NaPdSn [Pnma], (101) surface; RPBE; E_ad of O using RPBE: 0.45 eV; CO adsorption energy (RPBE): -0.77 eV; DFT-RPBE adsorption energy of atomic oxygen minus that of CO: 1.22 eV
fcc Fe [Fm-3m], (111) surface; RPBE; E_ad of O using RPBE: -0.99 eV; E_ad of C using RPBE: 1.61 eV; RPBE adsorption energy of C relative to that of O: 2.60 eV
CoIn2 (011) [Fddd]; RPBE; E_ad of O using RPBE: 0.59 eV; CO adsorption energy (RPBE): -1.56 eV; DFT-RPBE adsorption energy of atomic oxygen minus that of CO: 2.15 eV
LiMgFeCr2NbO8 (001) [C2/m]; RPBE; E_ad of O using RPBE: 0.68 eV; CO adsorption energy (RPBE): -1.27 eV; DFT-RPBE adsorption energy of atomic oxygen minus that of CO: 1.95 eV
Pd5CuAu3In (001) [C2/m]; RPBE; E_ad of O using RPBE: 1.72 eV; OH adsorption energy (RPBE): 0.99 eV; DFT-RPBE adsorption energy of atomic oxygen minus that of OH: 0.72 eV
Pd3ThS4 [Pm-3n], (211) surface; RPBE; E_ad of O using RPBE: 0.12 eV; CO adsorption energy (RPBE): -0.81 eV; DFT-RPBE adsorption energy of atomic oxygen minus that of CO: 0.93 eV
Co5Ge [P-62m], (0001) surface; RPBE; E_ad of O using RPBE: -0.09 eV
Th3As5S (001) [C2/m]; RPBE; E_ad of O using RPBE: -0.02 eV